Computed values

HfSiO4 in I41/amd, P(Si)–Ti(Hf) center, charge +1, atom: O with 1 P at 1.53 Å, 1 Hf at 2.18 Å and 1 Ti at 2.43 Å, 1.5 Å from the defect by DFT-r2SCAN => ground-state q_Bader(O) -1.47 e, shift in the QTAIM atomic charge of O from its value in the defect-free crystal 0.01 e
TiN(111), with a full layer of O in the places of the next N, and H on one O in three, surface O atom (bonded to 3 Ti; 0.1 Å below the adsorbate-free surface's top heavy atom) beside reacted CF2 (turned into CHF2 (with H from the slab, on O)), coverage 1.08 per nm² by r2SCAN on r2SCAN+rVV10 geometries (remark: an idealized termination; other products may be lower) => Bader atomic charge q(O) in the electronic ground state -1.21 e, final-state Bader charge of O, including the core-hole charge -0.80 e
rutile GeO2 in P42/mnm, V(O)–H(i) center, q = +1 by DFT-r2SCAN (remark: the H fills the vacancy) => Q_O (Bader, single atom at r = 3.2 Å from the defect centre) -1.29 e, Q_O (Bader, single atom at r = 4.0 Å from the defect centre) -1.31 e
monoclinic HfO2 in P21/c, Lu on Hf's site next to Ti on Hf's site, charge -1, atom: O with 1 Ti at 1.83 Å, 1 Hf at 2.15 Å and 1 Lu at 2.21 Å, 1.8 Å from the defect by DFT-r2SCAN => ground-state q_Bader(O) -1.21 e, shift in the QTAIM atomic charge of O from its value in the defect-free crystal 0.09 e